DFT results

| formula | space group | system | lab value | theory | result |
|---|---|---|---|---|---|
| rock-salt AgCl | Fm-3m | (110) surface, 11.9 Å film | AgCl (Fm-3m): ionisation energy = 6 eV (photoemission threshold) | r2SCAN | ionisation energy 5.94 eV |
| Ni-Mg-Mn-Sn compound Ni4MgMnSn2 | No. 123 | - | - | PBE | calculated density 7.998 g cm⁻³; mean NN distance 2.631 Å; average bond length from Mn to its 8 closest atoms 2.612 Å; average bond length from Mg to its 8 closest atoms 2.688 Å |
| Mg2Na2SbP | No. 8 | - | - | r2SCAN | average bond length from P to its 3 closest atoms 2.525 Å; average bond length from Sb to its 3 closest atoms 2.754 Å |
| montroydite (HgO) | - | Cu_Hg center, 1/16 substitution | - | r2SCAN+D4 | net spin magnetization integrated over the cell 1 μ_B; largest on-site spin moment 0.614 μ_B |